First-principles data

r2SCAN+rVV10 gives a gain peak (mostly the antisymmetric deformation of CH3 bonded to Ge) in the infrared difference spectrum (after less before, reacting groups only, field normal to the surface, 20 cm-1 line width) of the step SiH3CH3(g) → SiH3* + CH3* (at the two atoms of one dimer (bare Ge and bare Ge)) on Si(001)-2×1 with all other surface sites capped by H (cell area 2.4 nm²) (remark: the product may have lower forms) a harmonic vibrational frequency of 1440 cm-1.